Simulation summary

Formula & Symmetry & Method & Remark & Formation energy per atom [eV per atom] \\
\hline
Al1 N4 Sc2 Y1 & Cccm, No. 66 & DFT (PBEsol) & doubtful: it includes the strain energy of another functional's geometry & -1.64 \\
Au1 In3 Ni2 & Cmmm, No. 65 & rSCAN & doubtful: it includes the strain energy of another functional's geometry & -0.22 \\
Ag2 Al1 Sc1 & Fm-3m, No. 225 & PET-MAD-S 1.6 (machine-learned potential) & - & -0.33 \\
Ca2 O6 Ti1 Zr1 & Fm-3m, No. 225 & AM05 & doubtful: it includes the strain energy of another functional's geometry & -3.22 \\
P1 Ta1 & P-6m2, No. 187 & DFT (PBEsol) & - & -1.01 \\
ordered In0.6Al0.4As & Imm2, No. 44 & DFT (PBEsol) & - & -0.29 \\
Ti2PtNiSi4 & Pm & DFT (PBE) & doubtful: it includes the strain energy of another functional's geometry & -0.46 \\
Mg1 Mn3 Na2 O8 & R-3m, No. 166 & PBE+U & - & -2.07 \\
Mo3 Ni1 & Pm-3m, No. 221 & DFT (r2SCAN) & - & 0.15 \\
Ni2 Pd1 Sn1 & F-43m, No. 216 & revPBE & - & -0.17 \\
ordered W0.25Mo0.75Te2 & Pm, No. 6 & r²SCAN+D3(BJ) & - & -0.24 \\
Hf1 Nb1 O7 Y2 & Cm, No. 8 & DFT (r2SCAN) & - & -3.45 \\
B3AlN2As2 & P3m1 & DFT (PBEsol) & - & -0.19 \\
Li2BiNbO6 & Amm2 & DFT (PBE) & - & -1.72 \\
W2S3Te & P3m1 & DFT (LDA) & doubtful: it includes the strain energy of another functional's geometry & -0.75 \\
Cu2 Li2 Se1 Te1 & P4mm, No. 99 & PET-OMAD-S (machine-learned potential) & - & -0.58 \\